DFT results

| Formula | Space group | Case | Theory | Ionization potential [eV] |
|---|---|---|---|---|
| Mg3TeSe2 | Cc | (010) surface | r2SCAN+rVV10 | 6.35 |